Calculated properties

With r2SCAN-L, we obtain for trigonal Ge2S3Te [#156] a density of states within about 0.2 eV of the Fermi level of 0.367 states/eV per atom. With WC, we obtain for TaGa [Cmmm] (remark: doubtful) a density of states within about 0.2 eV of the Fermi level of 0.358 states/eV per atom. With r2SCAN+SOC, we obtain for rhombohedral SrPd2Zn [#166] a density of states within about 0.2 eV of the Fermi level of 0.331 states/eV per atom and a mean Fermi velocity of 7.276 10⁵ m/s. With LAK, we obtain for tetragonal Nb4N5 [#87] (+0.8% biaxial strain in the (001) plane) a density of states within about 0.2 eV of the Fermi level of 0.218 states/eV per atom. With MS0, we obtain for hexagonal Ti3Si5 [#189] a density of states within about 0.2 eV of the Fermi level of 0.510 states/eV per atom. With rVV10, we obtain for hexagonal SnSeTe [#186] (on the lattice of TiSeTe) a density of states within about 0.2 eV of the Fermi level of 0.724 states/eV per atom. With WC, we obtain for tetragonal CaScAs [#129] a density of states within about 0.2 eV of the Fermi level of 1.001 states/eV per atom. With rev-vdW-DF2, we obtain for cubic Zr4C3N [#221] a density of states within about 0.2 eV of the Fermi level of 0.207 states/eV per atom. Calculations on triclinic CuInPbTe3Se [#1] (on the lattice of CuInSnTe3Se) with r2SCAN meta-GGA yield a density of states within about 0.2 eV of the Fermi level of 0.176 states/eV per atom. With optPBE-vdW, we obtain for tetragonal InRh2Si [#123] (on the lattice of MgRh2Si) a density of states within about 0.2 eV of the Fermi level of 0.511 states/eV per atom and a mean Fermi velocity of 4.143 10⁵ m/s. With LDA (VWN), we obtain for tetragonal HfPd2Mn [#139] a density of states within about 0.2 eV of the Fermi level of 0.794 states/eV per atom, a mean Fermi velocity of 3.685 10⁵ m/s, a spin polarisation near the Fermi level of -54.23 % and a largest spin moment on one atom of 3.439 μB. Calculations on orthorhombic TiCrMo [#74] with PBEsol+SOC yield a density of states within about 0.2 eV of the Fermi level of 0.606 states/eV per atom. Calculations on tetragonal Ti2AuAg3 [#99] with mBEEF yield a density of states within about 0.2 eV of the Fermi level of 0.479 states/eV per atom, a spin polarisation near the Fermi level of 40.62 % and a largest spin moment on one atom of 0.686 μB. With WC, we obtain for hexagonal ZnSe (zinc(II) selenide) [#194] a density of states within about 0.2 eV of the Fermi level of 0.169 states/eV per atom and a mean Fermi velocity of 3.474 10⁵ m/s. Calculations on tetragonal InGaSbP [#129] with r2SCAN meta-GGA (remark: doubtful) yield a density of states within about 0.2 eV of the Fermi level of 0.335 states/eV per atom. Calculations on La2CoGa [R3m] with BEEF-vdW (remark: doubtful: it relaxed to a cell whose proportions differ from the given one's by over 8%) yield a density of states within about 0.2 eV of the Fermi level of 1.298 states/eV per atom and a mean Fermi velocity of 1.929 10⁵ m/s.